DFT results

When W substituting for Ga together with added F near the amorphous SiO<sub>2</sub>/amorphous InGaZnO<sub>4</sub> interface (structural model 2) (at a depth of 2.5 Å in amorphous InGaZnO<sub>4</sub> from interface 1) is calculated with HSE06 (remark: one site in one model; includes a wider rearrangement of the stack; a lower state of another sort isn't counted; not checked against measurements), the binding energy of F relative to interstitial F at 7.0 Å into the amorphous InGaZnO<sub>4</sub>, positive for bound, E<sub>F</sub> at the a-InGaZnO<sub>4</sub> VBM is 1.01 eV.